Calculated properties

* AlGa in P4/mmm: GGA-PBE (remark: doubtful: the cell and its end members may not have kept one structure) energy of mixing from Al and Ga in the Fm-3m structure 44.14 meV/atom